Calculated properties

LDA predicts that monoclinic ScAl2B5P8 (space group No. 8) (remark: doubtful: it includes the strain energy of another functional's geometry) has a formation energy of -0.21 eV/atom.
PBEsol gives antiperovskite Ca3PbO (space group No. 221) a formation energy of -1.63 eV/atom.
rev-vdW-DF2 gives VMoTe4 (space group P-6m2) a formation energy of -0.28 eV/atom.
PBEsol predicts that Zr2VCN2 (space group P-3m1) (remark: doubtful: it includes the strain energy of another functional's geometry) has a formation energy of -1.28 eV/atom.
Measurements on MgSe (rocksalt, Fm-3m) find a formation enthalpy of -272.3 kJ/mol (298 K). WC gives wurtzite magnesium selenide (space group No. 186) a formation energy of -1.23 eV/atom.
PBEsol gives monoclinic WTeO6 (space group No. 14) a formation energy of -1.55 eV/atom.
LDA predicts that tetragonal Cu2TlGaS4 (space group No. 82) has a formation energy of -0.54 eV/atom.
r²SCAN+rVV10 gives monoclinic ZrPtSe4 (space group No. 12) a formation energy of -0.91 eV/atom.
vdW-DF-C09 gives tetragonal Nb3GeO8 (space group No. 123) (remark: doubtful: it includes the strain energy of another functional's geometry) a formation energy of -2.45 eV/atom.
LDA predicts that SnSi4Ge5 (space group Imm2) (remark: doubtful: it includes the strain energy of another functional's geometry) has a formation energy of 0.05 eV/atom.
PBE gives Hf4Ni4Si7 (space group I4/mmm) a formation energy of -0.74 eV/atom.
PBE gives Ga5P4As (space group R3m) a formation energy of -0.41 eV/atom.